Calculations on a freestanding 1.1 nm (111) film of Rh (space group Fm3̄m, #225) (at 300 K, for charge transport in the [101̄] direction in a slab of 5 atomic planes) with PBEsol + non-self-consistent spin-orbit coupling on rescaled r2SCAN geometries (remark: not checked against measurements; functionals differ widely on its moments) yield a width-normalised ballistic conductance for a chemical potential shift of -0.2 eV of 27.6 G₀/nm, a width-normalised ballistic conductance for a chemical potential shift of -0.1 eV of 26.5 G₀/nm, a width-normalised ballistic conductance for a chemical potential shift of +0.1 eV of 25.4 G₀/nm and a width-normalised ballistic conductance for a chemical potential shift of +0.2 eV of 24.9 G₀/nm.

Calculations on a free-standing 0.56 nm thick (10-10) film of Pd2Si (space group P-62m) (7 atomic layers, both faces Pd-terminated and cut 0.34 Å above the next Si layer, 300 K, current along [0001]) with PBEsol on rescaled r2SCAN geometries (remark: not checked against measurements) yield a conductance per unit width in the ballistic limit of 3.00 G₀/nm, a conductance per unit cross-section in the ballistic limit of 0.417 ×10¹⁵ S/m², a ballistic conductance per area normalized to the bulk value of 0.874 and a conductivity normalised by its bulk value at the same constant τ of 0.521.

With PBEsol on rescaled r2SCAN geometries, we obtain for a freestanding 1.13 nm (110) film of CoSi₂ (space group Fm3̄m, #225) (6-atomic-layer slab, ordered F adsorption on the top side at a coverage of 5 × 10¹⁴ atoms/cm², conduction along [001] at 300 K) (remark: not checked against measurements) a width-normalised ballistic conductance for a chemical potential shift of -0.2 eV of 5.40 G₀/nm, a width-normalised ballistic conductance for a chemical potential shift of -0.1 eV of 5.11 G₀/nm, a width-normalised ballistic conductance for a chemical potential shift of +0.1 eV of 5.86 G₀/nm and a width-normalised ballistic conductance for a chemical potential shift of +0.2 eV of 5.48 G₀/nm.

With RPBE on rescaled r2SCAN geometries, we obtain for a free-standing 1.05 nm thick (110) film of RhAl (space group Pm-3m) (5 atomic layers, with 8 Cl atoms/nm² adsorbed in an ordered layer on the top face, 300 K, current along [1-10]) (remark: not checked against measurements; the adsorbed atoms are so close that they probably repel and overlap) a conductance per unit width in the ballistic limit of 4.56 G₀/nm, a conductance per unit cross-section in the ballistic limit of 0.331 ×10¹⁵ S/m², a ballistic conductance per area normalized to the bulk value of 0.788, a conductivity normalised by its bulk value at the same constant τ of 0.519 and a G_bal/G_bal,clean along the same crystal direction of 0.864.